According to HSE06 ΔSCF on r2SCAN+rVV10 geometries, a Cl atom (bonded to Ga of the surface; accepting an H bond from O) of reacted SiMe3Cl (split into C3H10OSi (with OH from the slab, with no bond to the surface) and Cl (on Ga)) on (3OH + H2O)/GaN(0001) with one adsorbate on each top-layer Ga (coverage 0.95 per nm²) (remark: not checked against measurements; the slab has an unscreened polarization field; the surface is metastable, as it has a lower form; other products may be lower) has a Cl 2p3/2 XPS chemical shift from Cl bound to Si in gas-phase chlorotrimethylsilane (TMSCl) of -1.76 eV.
According to RPBE ΔSCF on r2SCAN+rVV10 geometries, a Cl atom (in Cl3Ti; bonded to Ti, and to Pt of the surface; one of 2 alike) of the adsorbed product of the step TiCl4 → TiCl3* + Cl* on clean Pt(111) surface (coverage 0.94 per nm²) (remark: not checked against measurements; the program warned about the relaxation's electronic state; the product may have lower forms) has a Cl 2p3/2 BE shift (after adding the work function of the surface without adsorbates, reference: Cl attached to Ti in TiCl4 vapor) of -2.17 eV.
At the r2SCAN ΔSCF on r2SCAN+rVV10 geometries level, a Cl atom (bonded to 3 Co of the surface; one of 4 alike) of reacted GeCl4 (split into Ge (on Co) and 4 × Cl (on Co)) on clean Co(0001) surface (coverage 1.19 per nm²) (remark: not checked against measurements; other products may be lower) shows a Cl 2p3/2 BE shift (after adding the work function of the surface without adsorbates, reference: Cl attached to Ge in GeCl4 vapor) of -2.88 eV, a Cl 2p3/2 BE shift, initial-state part (adsorbate-free surface WF added, reference: Cl bonded to Ge in gas-phase GeCl4) of 0.11 eV and an electronic relaxation part of the work-function-corrected chlorine 2p3/2 XPS shift vs. Cl attached to Ge in GeCl4 vapour (Φ of the adsorbate-free surface added) of -2.99 eV.
At the r2SCAN ΔSCF on r2SCAN+rVV10 geometries level, a Cl atom (bonded to Si, and to Si of the surface) of intact adsorbed SiMe3Cl on clean β-Si3N4(10-10) surface (coverage 0.76 per nm²) (remark: not checked against measurements; at best metastable, as a reacted form is lower) shows a Cl 2p3/2 XPS chemical shift from Cl bound to Si in gas-phase chlorotrimethylsilane (TMSCl) of 1.63 eV, an initial-state part of the Cl 2p3/2 shift (relative to Cl bonded to Si in gaseous SiMe3Cl) of 3.12 eV and a final-state (screening) part of the Cl 2p3/2 shift (relative to Cl bonded to Si in gaseous SiMe3Cl) of -1.49 eV.
At the PBEsol ΔSCF on r2SCAN+rVV10 geometries level, a Cl atom (bonded to Al, and to Ge of the surface) of intact adsorbed AlCl3 on clean Ge(100)-p(2×2) surface with asymmetric dimers (coverage 0.78 per nm²) (remark: not checked against measurements) shows a Cl 2p3/2 core-level shift (CLS) from the line of Cl bound to Al in gas-phase AlCl3 of -2.50 eV.
According to PBEsol ΔSCF on r2SCAN+rVV10 geometries, a Cl atom (in Cl5Si2; bonded to Si; one of 5 alike) of the adsorbed product of the step O-H* + Si2Cl6 → O-Si(SiCl3)Cl2* + HCl (SiCl3 = trichlorosilyl) on hydroxylated α-quartz SiO2(0001) (9.7 geminal OH/nm²) (coverage 0.70 per nm²) (remark: not checked against measurements; the product may have lower forms) has a Cl 2p3/2 core-level shift (CLS) from the line of Cl bound to Si in gas-phase Si2Cl6 of -0.53 eV.
According to RPBE ΔSCF on r2SCAN+rVV10 geometries, a Cl atom (bonded to 3 Ta of the surface; one of 4 alike) of reacted MoCl5 (split into Mo (on Ta) and 5 × Cl (on Ta)) on bare Ta(110) (coverage 0.81 per nm²) (remark: not checked against measurements; other products may be lower) has a Cl 2p3/2 BE shift (after adding the work function of the surface without adsorbates, reference: Cl attached to H in HCl vapor) of -3.12 eV.
At the HSE06 ΔSCF on r2SCAN+rVV10 geometries level, a Cl atom (in Cl5Si2; bonded to Si; Cl-Si 2.23 Å) of the adsorbed product of the step O-H* + Si2Cl6 → O-Si(SiCl3)Cl2* + HCl (SiCl3 = trichlorosilyl) on hydroxylated monoclinic HfO2(001) surface (7.6 bridging OH/nm²) (coverage 0.95 per nm²) (remark: not checked against measurements; the product may have lower forms) shows a Cl 2p3/2 core-level shift (CLS) from the line of Cl bound to Si in gas-phase Si2Cl6 of -3.28 eV.
At the HSE06 ΔSCF on r2SCAN+rVV10 geometries level, a Cl atom (bonded to In of the surface) of the adsorbed product of the step MoO2Cl2 → MoO2Cl* + Cl* on bare InAs(110) surface (coverage 0.64 per nm²) (remark: not checked against measurements; the product may have lower forms) shows a Cl 2p3/2 core-level shift (CLS) from the line of Cl bound to Mo in gas-phase MoO2Cl2 of -4.18 eV.
At the HSE06 ΔSCF on r2SCAN+rVV10 geometries level, a Cl atom (in ClF, which has no bond to the surface; bonded to F) of reacted ClF3 (split into ClF (with no bond to the surface) and 2 × F (on Si)) on 4H-SiC(0001), with one H on each top Si atom (coverage 1.02 per nm²) (remark: not checked against measurements; other products may be lower; less sure, as electrons probably drifted into a level that the hole pulls down; a charge-transfer final state, so the main line may lie higher) shows a XPS chemical shift of Cl 2p3/2 vs. Cl bonded to 3 F in ClF3(g) of -7.86 eV.
According to PBEsol ΔSCF on r2SCAN+rVV10 geometries, a Cl atom (bonded to Al of the surface; accepting an H bond from N) of reacted SiH2Cl2 (split into ClFH2Si (with F from the slab, with no bond to the surface) and Cl (on Al)) on AlN(10-10), with one F on each top Al and one H on each top N (coverage 1.08 per nm²) (remark: not checked against measurements; other products may be lower) has a Cl 2p3/2 core-level shift (CLS) from the line of Cl bound to Si in gas-phase SiH2Cl2 of -1.26 eV.
At the PBEsol ΔSCF on r2SCAN+rVV10 geometries level, a Cl atom (bonded to Zr, and to Ti of the surface; one of 3 alike) of intact adsorbed ZrCl4 on bare anatase TiO2(101) (coverage 0.86 per nm²) (remark: not checked against measurements) shows a Cl 2p3/2 core-level shift (CLS) from the line of Cl bound to Zr in gas-phase ZrCl4 of -2.20 eV.
According to r2SCAN ΔSCF on r2SCAN+rVV10 geometries, a Cl atom (bonded to Ta of the surface; one of 3 alike) of reacted PCl3 (split into P (on N and Ta) and 3 × Cl (on Ta)) on uncovered, distorted (100) face of TaN in its cubic phase (coverage 0.65 per nm²) (remark: not checked against measurements; the thin slab distorts; the surface is metastable, as it has a lower form; the slab is probably too thin, so it may be 0.4 eV off; other products may be lower) has a Cl 2p3/2 BE shift (after adding the work function of the surface without adsorbates, reference: Cl attached to P in PCl3 vapor) of -4.93 eV, a Cl 2p3/2 BE shift, initial-state part (adsorbate-free surface WF added, reference: Cl bonded to P in gas-phase PCl3) of -2.63 eV and an electronic relaxation part of the work-function-corrected chlorine 2p3/2 XPS shift vs. Cl attached to P in PCl3 vapour (Φ of the adsorbate-free surface added) of -2.30 eV.
At the PBEsol ΔSCF on r2SCAN+rVV10 geometries level, a Cl atom (bonded to Si of the surface) of reacted SiMe3Cl (split into C3H9Si (on Si) and Cl (on Si)) on bare silicon (111) in the adatom and rest-atom (2×2) reconstruction (coverage 0.65 per nm²) (remark: not checked against measurements; the real surface's full reconstruction is left out; other products may be lower) shows a Cl 2p3/2 XPS chemical shift from Cl bound to Si in gas-phase chlorotrimethylsilane (TMSCl) of -1.55 eV.
At the r2SCAN ΔSCF on r2SCAN+rVV10 geometries level, a Cl atom (in Cl3W; bonded to W) of the adsorbed product of the step WCl4* → WCl3* + Cl* (earlier: WCl5 dissociates at its bond to Cl) on bare Ir(111) (coverage 0.98 per nm²) (remark: not checked against measurements; the product may have lower forms; a charge-transfer final state, so the main line may lie higher) shows a Cl 2p3/2 BE shift (after adding the work function of the surface without adsorbates, reference: Cl attached to H in HCl vapor) of -4.11 eV and an electronic relaxation part of the work-function-corrected chlorine 2p3/2 XPS shift vs. Cl attached to H in HCl vapour (Φ of the adsorbate-free surface added) of -3.72 eV.
According to r2SCAN ΔSCF on r2SCAN+rVV10 geometries, a Cl atom (in Cl4Ta; bonded to Ta, and to W of the surface; one of 3 alike) of reacted TaCl5 (split into Cl4Ta (on W) and Cl (on W)) on clean W(110) surface (coverage 0.88 per nm²) (remark: not checked against measurements; other products may be lower) has a ΔEB(Cl 2p3/2) + Φ(adsorbate-free surface), relative to the average over 5 Cl bonded to Ta in gaseous TaCl5 of -2.12 eV, an initial-state part of the Cl 2p3/2 shift (relative to Cl bonded to Ta in gaseous TaCl5, a mean over 5 such atoms, after adding the adsorbate-free surface's work function) of 0.24 eV and a final-state (screening) part of the Cl 2p3/2 shift (relative to Cl bonded to Ta in gaseous TaCl5, a mean over 5 such atoms, after adding the adsorbate-free surface's work function) of -2.36 eV.
According to HSE06 ΔSCF on r2SCAN+rVV10 geometries, a Cl atom (bonded to 2 Zn of the surface) of reacted SiCl4 (split into Cl3Si (on O) and Cl (on Zn)) on fluorinated wurtzite ZnO(10-10), with 11.9 F per nm² (coverage 0.75 per nm²) (remark: not checked against measurements; the surface is metastable, as it has a lower form; other products may be lower) has a Cl 2p3/2 core-level shift (CLS) from the line of Cl bound to Si in gas-phase SiCl4 of -0.99 eV.
According to PBEsol ΔSCF on r2SCAN+rVV10 geometries, a Cl atom (bonded to Al of the surface) of the adsorbed product of the step SiCl3* → SiCl2* + Cl* (earlier: Si2Cl6 dissociates at its bond to SiCl3; SiCl3 = trichlorosilyl) on bare α-Al2O3(0001) (coverage 0.73 per nm²) (remark: not checked against measurements; the product may have lower forms) has a Cl 2p3/2 core-level shift (CLS) from the line of Cl bound to Si in gas-phase Si2Cl6 of -2.72 eV.
At the PBEsol ΔSCF on r2SCAN+rVV10 geometries level, a Cl atom (bonded to 3 Ni of the surface) of the adsorbed product of the step MoO2Cl2 → MoO2Cl* + Cl* on bare Ni(111) (coverage 1.20 per nm²) (remark: not checked against measurements; the product may have lower forms) shows a Cl 2p3/2 BE shift (after adding the work function of the surface without adsorbates, reference: Cl attached to Mo in MoO2Cl2 vapor) of -2.65 eV.
According to PBEsol ΔSCF on r2SCAN+rVV10 geometries, a Cl atom (in Cl4W; bonded to W, and to Rh of the surface; one of 3 alike) of the adsorbed product of the step WCl5 → WCl4* + Cl* on clean Rh(111) surface (coverage 1.01 per nm²) (remark: not checked against measurements; the product may have lower forms) has a Cl 2p3/2 BE shift (after adding the work function of the surface without adsorbates, reference: Cl attached to H in HCl vapor) of -3.36 eV.
According to PBEsol ΔSCF on r2SCAN+rVV10 geometries, a Cl atom (in Cl4Ta; bonded to Ta, and to In of the surface; Cl-Ta 2.55 Å, Cl-surface In 2.51 Å) of reacted TaCl5 (split into Cl4Ta (on In and O) and Cl (on In)) on pristine bixbyite-type In2O3(111) (coverage 0.56 per nm²) (remark: not checked against measurements; other products may be lower) has a Cl 2p3/2 BE shift from the 5-atom average of Cl bonded to Ta in gas-phase TaCl5 of -1.86 eV.
At the r2SCAN ΔSCF on r2SCAN+rVV10 geometries level, a Cl atom (in Cl3W; bonded to W, and to Al of the surface; one of 3 alike) of the adsorbed product of the step WCl4* → WCl3* + Cl* (earlier: WCl5 dissociates at its bond to Cl) on clean Al(111) surface (coverage 0.91 per nm²) (remark: not checked against measurements; the product may have lower forms) shows a Cl 2p3/2 BE shift (after adding the work function of the surface without adsorbates, reference: Cl attached to H in HCl vapor) of -4.35 eV, a Cl 2p3/2 BE shift, initial-state part (adsorbate-free surface WF added, reference: Cl bonded to H in gas-phase HCl) of -0.57 eV and an electronic relaxation part of the work-function-corrected chlorine 2p3/2 XPS shift vs. Cl attached to H in HCl vapour (Φ of the adsorbate-free surface added) of -3.78 eV.